DFT results

Calculations on Sc₅GeSe₂S₃ in C2/m, no. 12 with PBEsol yield a V/N of 19.9 Å³ per atom.
With r2SCAN+SOC, we obtain for a neutral missing Ga atom (V_Ga) in Sc₃RhGa₂ in P4/mmm, no. 123 (24-atom cell, chemical potentials of the pure elements) (remark: doubtful: it includes the strain energy of another functional's geometry) an energy of formation of 1.37 eV.